GGA-PBEsol gives the band of the O-H stretch of weakly hydrogen-bonded OH bonded to Si (the higher in wavenumber of 2 such; one mode per cell) at the reacting site before the step O-HfI3* + H → O-HfI2* + HI (earlier: HfI4 binds at O-H and loses I as HI) on α-cristobalite SiO2(101) slab bearing 4.9 single silanols (≡Si-OH) per square nanometer of surface (1.6 nm² surface cell) an average bond length for the stretching mode of 0.983 Å.